DFT results

| Compound | Case | Functional | Remark | VBM depth below vacuum [eV] |
|---|---|---|---|---|
| GeSb2Te4 | two-dimensional crystal, at the lattice parameters of SnSb2Te4 | r²SCAN | - | 5.1 |
| ordered Sn0.5Si0.5S0.5Se1.5 | two-dimensional crystal, at the lattice parameters of SnGeSSe3 | HSE | doubtful | 6.5 |
| Ga2SeS | sheet, +4% biaxial strain in its plane | HSE06@PBE | doubtful | 6.2 |
| ordered W0.5Mo0.5S2 | two-dimensional crystal, biaxial in-plane strain ε = +0.75% | r²SCAN | - | 6.0 |
| MoSe2 | two-dimensional crystal | GGA-PBE | - | 5.3 |
| InTe | sheet | r²SCAN | - | 5.7 |
| ZrNBr | sheet | GGA-PBEsol | - | 6.5 |
| Sc2SeTe2 | two-dimensional crystal, uniaxial ΔL/L0 = +1% along the in-plane direction orthogonal to a shortest lattice vector | HSE | - | 5.8 |
| ordered Sn0.5Ge0.5SSe | two-dimensional crystal | MS2 | - | 6.1 |
| GeSb2Se2Te2 | two-dimensional crystal, εxx = +1.5%, other strain components zero, x ∥ shortest lattice vector | LDA | doubtful | 6.1 |
| ordered W0.5Mo0.5S1.5Se0.5 | two-dimensional crystal | LDA | doubtful | 6.1 |
| Sb2S3 | sheet, -2% biaxial strain in its plane | GGA-PBE | - | 6.1 |
| Bi3SbSe6 | two-dimensional crystal | rSCAN | doubtful | 6.0 |
| ordered ZrSe1.5S0.5 | two-dimensional crystal, biaxial in-plane strain ε = +1.5% | GGA-PBEsol | doubtful | 5.8 |
| Sb2STe2 | sheet, +2.4% biaxial strain in its plane | GGA-PBE | - | 5.3 |
| HSi3 | two-dimensional crystal, biaxial in-plane strain ε = +2% | BLYP | - | 4.7 |
| Mo3SSe5 | two-dimensional crystal, biaxial in-plane strain ε = +1.5% | r2SCAN+rVV10 | doubtful | 5.8 |
| ordered Zr0.5Ti0.5SnSe4 | two-dimensional crystal | LAK | - | 6.2 |
| HfS2 | sheet | RPBE | - | 6.6 |
| InS | two-dimensional crystal, at the lattice parameters of InSe | GGA-PBEsol | - | 5.7 |
| BiSb2ScTe6 | two-dimensional crystal, biaxial in-plane strain ε = +0.5% | GGA-PBEsol | doubtful | 4.9 |
| BrIOV | two-dimensional crystal | GGA-PBE | - | 5.7 |
| HfS4Se4Sn3 | two-dimensional crystal | GGA-PBE | doubtful | 6.0 |
| MoO3 | two-dimensional crystal | GGA-PBE | - | 8.5 |
| ordered WS0.5Se1.5 | two-dimensional crystal | GGA-PBE | doubtful | 5.0 |
| Cl2Cu | two-dimensional crystal, biaxial in-plane strain ε = +0.5% | GGA-PBE | - | 6.6 |
| MoTe2 | two-dimensional crystal | GGA-PBEsol | - | 4.9 |
| As2SeTe2 | sheet, on the lattice of Sb2SeTe2 | GGA-PBE | - | 5.1 |
| NbWReS6 | sheet, +1% uniaxial strain in its plane, at right angles to a shortest lattice vector, other dimensions held | HSE06@PBE | - | 5.9 |
| CaH4HgO4 | two-dimensional crystal | optB88-vdW | - | 4.7 |
| WSeTe | sheet, +1% uniaxial strain along a shortest lattice vector | r²SCAN | - | 5.0 |
| ordered Sn0.75Ge0.25S | two-dimensional crystal | HSE06@PBE | doubtful | 5.0 |